MACE-MPA-0 (machine-learned potential) gives orthorhombic Fe-Ga compound Fe5Ga [Cmmm, No. 65] (remark: without LO-TO splitting) a highest phonon wavenumber at q = 0 (without LO–TO splitting) of 280 1/cm.